Computed values

r2SCAN+rVV10//rev-vdW-DF2 run on Al/Ru-terminated RuAl(110) with adsorbed cyclo-C(CC)CCCHCH (remark: the same calculation in rev-vdW-DF2 missed its lab check; the slab's lower magnetic state isn't used) finished: energy of formation from CH4(g) and H2(g) = 9.48 eV